Relaxed structures from a DFT study of interstitial Ag at the S core of the 30° Shockley partial in ZnS (F-43m)

They can include metastable forms and reference structures, such as a clean host or a free molecule. Learned potentials proposed many of the starting structures, and made any amorphous part.

The defect in the dipole's cell (AgS288Zn288, charge +1), relaxed in r2SCAN:
577
Lattice="20.4859 -18.6917 0.9476 19.2474 18.6917 -1.1336 0 0 15.2456" pbc="T T T"
Zn 12.665 9.679 -0.457
Zn 25.897 9.749 -0.535
S 12.687 12.037 -0.46
S 25.89 12.057 -0.499
S 14.907 5.804 -0.395
S 21.551 5.831 -0.363
Zn 17.107 6.58 -0.36
Zn 23.73 6.631 -0.425
S 17.095 8.92 -0.398
S 23.708 8.949 -0.446
Zn 19.295 9.705 -0.396
S 19.305 12.039 -0.381
Zn 14.906 12.797 -0.39
Zn 21.506 12.836 -0.413
S 21.534 15.166 -0.351
Zn 21.613 3.506 -0.275
Zn 17.174 15.934 -0.306
S 24.024 -0.4 -0.069
Zn 19.615 0.387 -0.083
Zn 26.153 0.441 -0.101
S 10.955 -0.553 -0.012
Zn 13.002 0.345 -0.037
S 22.007 -3.501 0.098
Zn 17.569 -2.73 0.097
Zn 24.198 -2.738 0.12
S 15.399 -3.525 0.17
S 28.748 -3.442 0.221
Zn 28.734 -5.827 0.31
S 13.27 -6.664 0.355
Zn 11.023 -2.762 0.365
Zn 8.853 -5.883 0.529
Zn 30.988 -2.778 0.539
S 8.844 -3.589 0.597
S 35.437 -3.547 0.624
Zn 4.492 -2.718 0.722
S 4.515 -0.384 0.794
S 31.178 -0.401 0.805
S 37.769 -0.415 0.757
Zn 9.07 0.353 0.809
Zn 35.602 0.381 0.801
Zn 2.369 0.417 0.888
S 35.745 2.709 0.982
Zn 4.821 3.523 1.082
Zn 31.47 3.6 1.112
S 9.314 2.685 1.208
S 31.447 5.894 1.181
Zn 7.108 6.618 1.245
Zn 29.253 0.627 1.317
S 29.254 2.871 1.347
S 11.557 5.761 1.421
Zn 27.019 6.682 1.352
S 27.009 8.985 1.362
Zn 24.789 12.834 1.415
Zn 11.567 3.378 1.457
S 24.851 5.855 1.478
Zn 13.764 6.547 1.499
Zn 20.429 6.603 1.541
S 13.773 8.904 1.456
S 20.405 8.932 1.509
Zn 15.981 9.681 1.505
Zn 22.598 9.723 1.465
S 16.004 12.027 1.516
S 22.592 12.046 1.487
Zn 18.213 12.814 1.53
S 16.119 2.705 1.611
S 22.734 2.718 1.64
Zn 18.305 3.486 1.637
Zn 24.884 3.541 1.558
S 18.239 5.819 1.551
S 18.257 15.153 1.593
Zn 20.468 15.958 1.568
S 20.732 -0.4 1.838
S 27.324 -0.383 1.832
Zn 16.328 0.377 1.826
Zn 22.895 0.395 1.82
S 14.18 -0.422 1.877
S 23.074 -15.943 2.019
S 18.687 -3.507 2.013
S 25.356 -3.485 2.043
Zn 20.871 -2.731 1.991
Zn 18.706 -15.175 2.058
S 18.763 -12.844 2.128
S 25.37 -12.825 2.115
Zn 20.971 -12.054 2.102
S 20.987 -9.718 2.122
Zn 23.192 -8.943 2.129
S 23.185 -6.6 2.094
Zn 18.746 -5.836 2.094
Zn 25.388 -5.839 2.132
Zn 27.564 -2.751 2.09
Zn 14.279 -2.739 2.067
Zn 14.412 -12.043 2.211
S 27.616 -9.718 2.191
Zn 16.587 -8.941 2.168
S 16.556 -6.619 2.153
S 29.847 -6.605 2.233
S 12.139 -3.611 2.229
S 14.392 -9.733 2.252
Zn 29.834 -8.975 2.284
Zn 12.158 -5.906 2.265
Zn 9.967 -8.948 2.387
S 9.95 -6.643 2.434
Zn 32.072 -5.883 2.388
S 32.109 -3.52 2.447
S 7.705 -0.509 2.438
Zn 7.755 -2.795 2.503
Zn 34.35 -2.774 2.532
S 5.542 -3.544 2.615
S 34.481 -0.425 2.695
Zn 5.632 0.405 2.684
Zn 32.352 0.426 2.734
Zn 38.88 0.391 2.672
S 1.321 -0.394 2.812
Zn 34.697 3.522 2.897
S 5.93 2.74 2.985
S 32.483 2.735 3.001
Zn 8.208 3.486 3.101
Zn 30.349 6.675 3.1
S 8.211 5.847 3.157
S 28.142 5.924 3.247
Zn 28.117 3.639 3.265
Zn 10.445 6.563 3.305
S 10.454 8.931 3.256
Zn 25.899 9.753 3.278
S 25.89 12.066 3.313
S 12.765 2.657 3.411
S 14.91 5.803 3.416
S 21.552 5.832 3.449
Zn 17.11 6.581 3.45
Zn 23.731 6.633 3.387
S 17.099 8.921 3.414
S 23.71 8.953 3.366
Zn 12.668 9.686 3.352
Zn 19.299 9.708 3.415
S 12.69 12.042 3.351
S 19.311 12.043 3.432
Zn 14.909 12.8 3.421
Zn 21.512 12.84 3.401
S 26.007 2.746 3.468
Zn 14.958 3.458 3.491
Zn 21.612 3.506 3.537
S 21.549 15.173 3.465
Zn 17.177 15.935 3.505
S 19.439 2.713 3.557
S 24.023 -0.4 3.741
Zn 19.611 0.387 3.729
Zn 26.152 0.442 3.709
S 10.932 -0.557 3.793
S 17.443 -0.402 3.751
Zn 13.034 0.323 3.756
Zn 21.997 -15.168 3.934
S 22.006 -3.501 3.908
Zn 17.564 -2.729 3.91
Zn 24.198 -2.738 3.93
S 19.782 -15.966 3.956
S 22.063 -12.83 4.004
Zn 17.683 -12.054 4.04
Zn 24.279 -12.055 4.023
S 24.303 -9.709 4.037
Zn 19.883 -8.943 4.028
S 19.863 -6.611 4.001
S 26.522 -6.585 4.048
Zn 22.059 -5.839 3.993
S 15.387 -3.517 3.987
S 28.748 -3.441 4.032
S 15.48 -12.851 4.106
S 17.684 -9.728 4.068
Zn 26.514 -8.944 4.091
Zn 15.444 -5.839 4.059
Zn 28.735 -5.826 4.121
Zn 11.047 -2.827 4.12
Zn 13.288 -8.958 4.166
S 13.262 -6.648 4.176
S 11.08 -9.714 4.28
Zn 8.845 -5.854 4.352
S 8.827 -3.543 4.421
S 35.44 -3.545 4.435
Zn 30.988 -2.777 4.35
Ag 8.363 0.771 4.375
Zn 4.509 -2.717 4.536
S 31.177 -0.4 4.616
S 37.772 -0.415 4.566
Zn 35.605 0.382 4.61
S 4.622 -0.379 4.652
Zn 2.443 0.406 4.72
S 35.748 2.71 4.792
Zn 4.839 3.518 4.895
Zn 31.469 3.601 4.922
S 31.447 5.895 4.99
Zn 29.252 0.628 5.128
S 9.364 2.897 5.086
Zn 7.117 6.617 5.063
S 29.254 2.873 5.158
S 11.585 5.812 5.233
Zn 27.02 6.686 5.164
S 27.012 8.99 5.175
Zn 24.803 12.849 5.232
Zn 11.631 3.448 5.269
S 24.852 5.857 5.29
Zn 13.79 6.577 5.31
S 13.784 8.926 5.267
S 20.41 8.938 5.321
Zn 15.992 9.693 5.316
Zn 22.603 9.732 5.277
S 16.009 12.036 5.328
S 22.604 12.059 5.3
Zn 18.218 12.819 5.342
S 16.117 2.707 5.425
Zn 18.306 3.488 5.449
Zn 24.885 3.544 5.369
S 18.24 5.822 5.364
Zn 20.431 6.607 5.352
S 18.262 15.157 5.404
Zn 20.473 15.96 5.381
S 22.735 2.719 5.451
S 20.733 -0.4 5.647
S 27.323 -0.383 5.643
Zn 16.326 0.381 5.641
Zn 22.896 0.396 5.629
S 14.161 -0.415 5.705
S 23.095 -15.949 5.833
S 18.688 -3.507 5.821
Zn 20.872 -2.731 5.801
Zn 18.709 -15.175 5.868
S 18.765 -12.844 5.938
S 25.379 -12.83 5.929
Zn 20.972 -12.053 5.912
S 20.988 -9.717 5.933
Zn 23.193 -8.943 5.939
S 23.186 -6.599 5.905
Zn 18.748 -5.836 5.904
Zn 25.388 -5.838 5.942
S 25.355 -3.484 5.853
Zn 27.564 -2.751 5.901
Zn 14.274 -2.741 5.892
Zn 10.226 -0.304 5.857
Zn 14.412 -12.042 6.021
S 27.619 -9.717 6.005
Zn 16.588 -8.941 5.977
S 16.557 -6.619 5.961
S 29.848 -6.602 6.044
S 14.393 -9.733 6.06
Zn 29.836 -8.971 6.096
Zn 12.153 -5.877 6.088
S 12.109 -3.567 6.069
Zn 9.969 -8.941 6.197
S 9.95 -6.632 6.244
Zn 32.074 -5.881 6.2
S 32.11 -3.518 6.258
Zn 34.351 -2.772 6.343
S 5.567 -3.518 6.437
Zn 7.768 -2.766 6.376
S 34.482 -0.424 6.504
Zn 32.352 0.426 6.543
Zn 38.885 0.392 6.475
S 1.327 -0.393 6.612
Zn 5.724 0.426 6.569
S 7.889 -0.442 6.663
Zn 34.698 3.522 6.706
S 32.483 2.735 6.81
S 5.954 2.753 6.808
Zn 30.349 6.676 6.91
Zn 8.194 3.541 6.957
S 8.212 5.883 7.001
Zn 28.117 3.64 7.076
S 28.142 5.925 7.058
Zn 10.452 6.574 7.122
S 10.457 8.94 7.071
Zn 25.9 9.756 7.092
S 25.893 12.069 7.129
S 12.777 2.683 7.236
S 14.915 5.814 7.23
Zn 23.732 6.636 7.198
S 17.102 8.926 7.226
S 23.712 8.956 7.177
Zn 12.671 9.69 7.166
Zn 19.302 9.711 7.228
S 12.691 12.046 7.164
S 19.314 12.046 7.244
Zn 14.911 12.802 7.233
Zn 21.516 12.843 7.215
S 26.007 2.747 7.279
Zn 14.979 3.474 7.314
Zn 21.614 3.508 7.348
S 21.553 5.834 7.26
Zn 17.117 6.587 7.265
S 21.551 15.175 7.277
Zn 17.178 15.937 7.315
S 19.441 2.715 7.368
Zn 19.615 0.389 7.538
Zn 26.151 0.442 7.52
S 17.448 -0.4 7.559
S 24.024 -0.4 7.551
Zn 13.141 0.392 7.633
Zn 22.001 -15.168 7.74
S 22.007 -3.501 7.718
Zn 17.568 -2.728 7.719
Zn 24.198 -2.738 7.74
S 19.786 -15.965 7.765
S 22.065 -12.831 7.812
Zn 17.683 -12.054 7.85
Zn 24.279 -12.054 7.832
S 24.303 -9.708 7.848
Zn 19.884 -8.943 7.838
S 19.863 -6.61 7.811
Zn 22.059 -5.839 7.804
S 15.393 -3.52 7.795
S 28.748 -3.44 7.844
S 15.48 -12.851 7.915
S 17.684 -9.727 7.877
Zn 26.514 -8.942 7.903
S 26.522 -6.584 7.86
Zn 15.447 -5.842 7.87
Zn 28.735 -5.826 7.933
S 11.024 -0.524 7.91
Zn 13.289 -8.959 7.973
S 13.266 -6.651 7.979
Zn 11.046 -2.857 8.044
S 11.08 -9.713 8.088
Zn 8.854 -5.872 8.176
S 35.441 -3.543 8.246
Zn 30.988 -2.777 8.161
S 8.843 -3.563 8.262
Zn 4.509 -2.709 8.363
S 31.176 -0.4 8.426
S 37.772 -0.413 8.37
Zn 35.605 0.382 8.419
S 4.598 -0.373 8.457
Zn 2.426 0.412 8.525
S 35.748 2.71 8.602
Zn 9.007 0.389 8.692
Zn 4.833 3.523 8.713
Zn 31.469 3.6 8.732
S 31.448 5.893 8.799
Zn 29.251 0.628 8.937
S 9.317 2.708 8.858
Zn 7.104 6.635 8.897
S 29.254 2.872 8.968
S 11.56 5.769 9.043
Zn 27.021 6.685 8.975
S 27.012 8.988 8.986
Zn 24.805 12.859 9.048
Zn 11.584 3.395 9.107
S 24.852 5.857 9.101
Zn 13.769 6.554 9.124
S 13.775 8.909 9.079
S 20.412 8.939 9.133
Zn 15.984 9.684 9.128
Zn 22.605 9.735 9.09
S 16.005 12.03 9.139
S 22.607 12.06 9.113
S 16.128 2.71 9.24
Zn 24.886 3.544 9.18
S 18.244 5.825 9.177
Zn 20.434 6.61 9.165
Zn 18.215 12.816 9.153
S 18.258 15.155 9.215
Zn 20.469 15.96 9.192
S 22.736 2.719 9.262
Zn 18.313 3.493 9.264
Zn 22.897 0.397 9.44
S 14.206 -0.412 9.545
S 20.734 -0.398 9.458
S 27.323 -0.383 9.454
Zn 16.355 0.383 9.465
S 23.09 -15.945 9.643
S 18.69 -3.506 9.631
Zn 20.873 -2.73 9.612
Zn 18.709 -15.175 9.677
S 18.764 -12.844 9.748
S 25.373 -12.825 9.741
Zn 20.971 -12.053 9.72
S 20.987 -9.717 9.743
Zn 23.192 -8.943 9.75
S 23.185 -6.599 9.716
Zn 18.748 -5.836 9.714
S 25.355 -3.484 9.665
Zn 27.564 -2.751 9.713
Zn 14.288 -2.739 9.706
Zn 14.412 -12.043 9.83
S 27.615 -9.706 9.825
Zn 16.588 -8.941 9.788
S 16.559 -6.619 9.772
Zn 25.388 -5.838 9.754
S 14.393 -9.734 9.868
Zn 29.835 -8.97 9.911
S 29.847 -6.601 9.857
Zn 12.168 -5.896 9.905
S 12.15 -3.6 9.913
Zn 9.972 -8.948 10.011
Zn 32.073 -5.88 10.012
S 9.961 -6.644 10.061
S 32.109 -3.518 10.07
S 5.575 -3.513 10.249
Zn 34.349 -2.772 10.154
Zn 7.784 -2.719 10.196
S 34.479 -0.424 10.312
Zn 38.875 0.393 10.284
S 1.315 -0.392 10.418
S 7.794 -0.411 10.431
Zn 5.67 0.418 10.394
Zn 32.35 0.426 10.354
Zn 34.697 3.521 10.516
S 5.927 2.75 10.622
S 32.482 2.734 10.622
Zn 30.351 6.668 10.721
Zn 8.184 3.47 10.755
S 8.214 5.828 10.796
Zn 28.117 3.636 10.887
S 28.142 5.922 10.869
Zn 10.443 6.558 10.933
S 10.452 8.925 10.88
Zn 25.9 9.757 10.903
S 25.895 12.067 10.939
S 12.769 2.671 11.042
S 14.909 5.806 11.04
Zn 23.733 6.636 11.01
S 17.097 8.922 11.037
S 23.712 8.955 10.989
Zn 12.666 9.681 10.977
Zn 19.298 9.708 11.039
S 12.687 12.038 10.974
Zn 14.906 12.798 11.044
Zn 21.511 12.84 11.026
S 26.007 2.745 11.09
Zn 14.962 3.461 11.124
S 21.554 5.834 11.073
Zn 17.109 6.583 11.075
S 19.31 12.043 11.055
S 21.544 15.171 11.088
Zn 17.171 15.935 11.125
S 19.445 2.716 11.182
Zn 21.617 3.509 11.16
Zn 26.152 0.441 11.332
S 10.948 -0.544 11.375
S 17.462 -0.401 11.381
S 24.024 -0.4 11.363
Zn 13.004 0.341 11.436
Zn 19.624 0.39 11.355
S 22.007 -3.5 11.529
Zn 17.574 -2.729 11.535
S 19.781 -15.964 11.576
Zn 21.996 -15.166 11.552
S 22.06 -12.829 11.624
Zn 24.274 -12.053 11.646
Zn 19.883 -8.943 11.649
S 19.863 -6.61 11.622
Zn 22.059 -5.839 11.615
S 15.403 -3.521 11.613
Zn 24.198 -2.737 11.552
S 15.479 -12.851 11.726
Zn 17.682 -12.054 11.66
S 17.683 -9.728 11.688
S 24.3 -9.707 11.661
Zn 26.51 -8.937 11.722
S 26.52 -6.58 11.674
Zn 15.45 -5.841 11.683
Zn 28.734 -5.826 11.746
S 28.748 -3.44 11.656
Zn 13.293 -8.969 11.787
S 13.276 -6.664 11.797
Zn 11.032 -2.741 11.843
S 11.085 -9.723 11.899
Zn 8.855 -5.86 11.982
Zn 30.988 -2.777 11.974
S 8.846 -3.561 12.063
S 35.435 -3.547 12.057
Zn 4.503 -2.713 12.17
S 31.178 -0.4 12.239
S 37.761 -0.415 12.177
Zn 35.596 0.383 12.229
S 4.555 -0.38 12.275
Zn 2.397 0.413 12.341
Zn 9.132 0.339 12.373
S 35.743 2.71 12.413
Zn 4.823 3.521 12.528
Zn 31.469 3.598 12.545
S 31.448 5.891 12.614
S 9.324 2.691 12.655
Zn 7.11 6.61 12.692
Zn 29.253 0.626 12.75
S 29.254 2.87 12.781
Zn 27.02 6.681 12.786
S 27.012 8.983 12.796
Zn 11.574 3.389 12.9
S 11.559 5.768 12.854
S 24.852 5.855 12.912
Zn 13.766 6.55 12.934
S 13.772 8.906 12.89
S 20.409 8.937 12.943
Zn 15.98 9.681 12.939
Zn 22.602 9.733 12.9
S 16.001 12.027 12.95
S 22.605 12.058 12.923
Zn 24.805 12.86 12.855
S 16.122 2.707 13.048
Zn 24.886 3.542 12.992
S 18.24 5.822 12.987
Zn 20.43 6.607 12.976
Zn 18.209 12.813 12.963
S 18.249 15.151 13.025
Zn 20.458 15.956 13
S 22.736 2.718 13.074
Zn 18.306 3.488 13.073
S 14.18 -0.416 13.33
S 20.739 -0.4 13.273
S 27.323 -0.383 13.266
Zn 16.327 0.378 13.266
Zn 22.9 0.396 13.254
S 18.694 -3.509 13.446
Zn 20.876 -2.731 13.425
S 23.077 -15.944 13.457
Zn 18.704 -15.173 13.488
Zn 20.968 -12.052 13.533
S 23.183 -6.598 13.528
Zn 18.749 -5.838 13.528
S 25.354 -3.482 13.477
Zn 27.563 -2.751 13.524
Zn 14.27 -2.734 13.511
S 18.761 -12.843 13.56
S 25.37 -12.826 13.552
Zn 14.413 -12.048 13.644
S 20.985 -9.716 13.555
S 27.617 -9.724 13.63
Zn 16.589 -8.944 13.601
Zn 23.189 -8.941 13.562
S 16.561 -6.623 13.585
Zn 25.385 -5.835 13.567
S 14.396 -9.74 13.683
Zn 29.834 -8.978 13.721
S 29.846 -6.608 13.668
Zn 12.162 -5.886 13.705
S 12.135 -3.596 13.694
Zn 9.973 -8.956 13.818
Zn 32.072 -5.884 13.823
S 9.962 -6.656 13.861
S 32.108 -3.521 13.882
Zn 34.35 -2.774 13.966
Zn 7.787 -2.711 13.98
S 5.575 -3.513 14.057
S 7.819 -0.398 14.109
S 34.482 -0.425 14.128
Zn 38.851 0.395 14.095
S 1.282 -0.396 14.225
Zn 5.686 0.409 14.177
Zn 32.353 0.425 14.168
Zn 34.697 3.521 14.331
S 5.926 2.744 14.429
S 32.482 2.734 14.435
Zn 8.186 3.464 14.54
Zn 30.35 6.67 14.535
S 8.214 5.824 14.6
Zn 28.118 3.636 14.699
S 28.142 5.922 14.681
Zn 10.443 6.552 14.743
S 10.452 8.921 14.692
S 12.764 2.673 14.846
S 26.007 2.745 14.903
Zn 14.957 3.459 14.929
S 19.441 2.713 14.992
S 17.451 -0.403 15.184
S 19.773 -15.964 15.388
Zn 21.987 -15.163 15.364
S 22.058 -12.827 15.435
S 19.863 -6.611 15.437
Zn 22.058 -5.839 15.428
S 15.479 -12.851 15.541
Zn 17.683 -12.055 15.474
Zn 24.272 -12.052 15.455
S 17.683 -9.728 15.503
S 24.3 -9.706 15.47
Zn 19.883 -8.944 15.463
Zn 26.512 -8.942 15.524
S 26.521 -6.584 15.482
Zn 15.446 -5.843 15.492
Zn 13.29 -8.969 15.596
S 11.081 -9.72 15.715
